First-principles data

HISS predicts that the Ba-Mg-Sn compound Ba4MgSn (P4/mmm) has a lowest optical phonon at the zone centre (negative if imaginary) of 24.74 cm⁻¹. r²SCAN gives CaZn2WAs4 (calcium zinc tungsten arsenide) (I-42m) a lowest optical phonon at the zone centre (negative if imaginary) of 38.00 cm⁻¹.